* Ru(Me-amd)2 adsorbed on Al-terminated RuAl(100), Me-amd: N,N'-dimethylacetamidinate: optB88-vdW//rev-vdW-DF2 (remark: the same calculation in rev-vdW-DF2 missed its lab check) formation energy w.r.t. Ru(s) + CH4(g) + NH3(g) + H2(g) 6.21 eV
* CH2CN adsorbed on the Ni/Si-terminated NiSi(111) surface: rev-vdW-DF2 (remark: this method missed its lab check) ΔEf (vs. CH4(g), NH3(g), H2(g)) 2.00 eV
* F on O's site in amorphous InGaZnO4 of low density (5.53 g/cm³), at an O site originally bonded to Zn at 2.07 Å, In at 2.09 Å, In at 2.15 Å, Zn at 2.17 Å, Fermi level at the conduction band minimum, against ½F2 and ½O2: DD-PBE0 (remark: a learned potential made the glass; not checked against measurements; one site in one model; includes a lasting rearrangement of the glass) formation energy in charge state -1 -0.20 eV
* interstitial H near the interfaces of HfO2 over SiO2 on Si(110), 2.7 Å into the amorphous SiO2 from interface 4, the lower (110) face of Si against SiO2, bonded to 1 O at charge +1, bonded to 1 H at charge -1, Fermi level at the VBM of Si, against H2 molecules: HSE06 (remark: one site in one model; the defect moves or rebonds away from this site; not checked against measurements) defect formation energy in charge state 0 1.17 eV, defect formation energy in charge state -1 2.00 eV
* HCOO adsorbed on the Ru (10-11) facet: RPBE//rev-vdW-DF2 (remark: the same calculation in rev-vdW-DF2 missed its lab check) ΔEf (vs. H2O(g), CH4(g), H2(g)) 1.34 eV
* SiOCH3 adsorbed on the Si-terminated TaSi2(10-12) surface: RPBE//rev-vdW-DF2 (remark: the same calculation in rev-vdW-DF2 missed its lab check) formation energy w.r.t. CH4(g) + H2O(g) + SiH4(g) + H2(g) 0.41 eV
* CH3CCH2 adsorbed on Mo(110): rev-vdW-DF2 (remark: this method missed its lab check; some starts fell apart, so it may be short-lived) reaction energy of formation from gaseous CH4 and gaseous H2 1.28 eV
* interstitial O in amorphous In-Ga oxide (In:Ga = 1:2), at a site where it rests at charge 0 as a peroxide ion, with O bonded to Ga at 1.95 Å, In at 2.31 Å, In at 2.54 Å, and O bonded to In at 2.19 Å, In at 2.22 Å, In at 2.49 Å, Fermi level at the conduction band minimum, against ½O2: HISS (remark: a learned potential made the glass; not checked against measurements, and a related check on crystals missed; a single hole may be bound too weakly; one site in one model) formation energy in charge state -1 -0.81 eV
* fluorine substituting for oxygen in amorphous indium gallium zinc oxide (In:Ga:Zn = 10:1:1), parent site O, CN = 3: Ga 1.84 Å, In 2.04 Å, In 2.14 Å, Fermi level: CBM, references: ½F2, ½O2: HSE06 (relaxed in HSE06) (remark: a learned potential made the glass; not checked against measurements; one site in one model) formation energy in charge state +1 -0.98 eV
* Ir(cyclo[CCHCHCHCH])(CO)2 adsorbed on Al/Ir-terminated IrAl(110): r2SCAN+rVV10//rev-vdW-DF2 (remark: the same calculation in rev-vdW-DF2 missed its lab check) formation energy w.r.t. Ir(s) + CH4(g) + H2O(g) + H2(g) 8.82 eV
* O vacancy in the vicinity of the a-InGa3Zn2O8/a-HfO2 interface, interface 2, depth 0.9 Å into a-HfO2, CN(Hf) = 2, CN(Zn) = 1, Fermi energy at the a-InGa3Zn2O8 VBM, molecular O2 as reference: HISS (remark: one site in one model; not converged with the cell's size; a lower structure may be missing; not checked against measurements) defect formation energy in charge state +2 -2.98 eV
* SiI2OH* on mixed Ru/Si-terminated RuSi(110) (CsCl structure): r2SCAN+rVV10//rev-vdW-DF2 (remark: the same calculation in rev-vdW-DF2 missed its lab check) formation energy w.r.t. H2O(g) + SiH4(g) + HI(g) + H2(g) -4.58 eV
* V_N near the interfaces of SiO2 on polar-terminated GaN, 3.9 Å into the GaN from interface 1, the Ga face, (0001), of GaN against SiO2, at a site bonded to 4 Ga, Fermi level at the VBM of GaN, against N2 molecules: r2SCAN (remark: one site in one model; not converged with the cell's size; not checked against measurements) defect formation energy in charge state +3 1.88 eV
* F on O's site in amorphous In-Ga-Zn oxide (In:Ga:Zn = 3:1:1), mean over 3 sites with 1 In + 1 Zn around the defect's anion, Fermi level at the conduction band minimum, against ½F2 and ½O2: HSE06 (remark: a learned potential made the glass; not checked against measurements; the sites that gave a value needn't be typical; some sites trap no further electrons; some of its traps are shallow in r2SCAN, and may ionise in a larger cell) formation energy in charge state -1 0.45 eV
* one added water molecule (whole or as two hydroxyls) in amorphous In-Ga oxide (In:Ga = 2:1), at a site beside a void where it rests at charge 0 as two hydroxyls, with O bonded to Ga at 1.91 Å, In at 2.25 Å, and O bonded to In at 2.09 Å, In at 2.13 Å, Fermi level at the conduction band minimum, against water vapour: r2SCAN (remark: a learned potential made the glass; not checked against measurements, and a related check on crystals missed; without dispersion; one site in one model) formation energy in charge state 0 -1.33 eV
* N on O's site in amorphous In-Ga-Zn oxide (In:Ga:Zn = 5:1:3), at an O site originally bonded to Ga at 1.85 Å, Zn at 1.94 Å, Zn at 1.95 Å, Fermi level at the conduction band minimum, against ½N2 and ½O2: HISS (remark: a learned potential made the glass; not checked against measurements, and a related check on crystals missed; one site in one model) formation energy in charge state +1 5.89 eV, formation energy in charge state -1 3.45 eV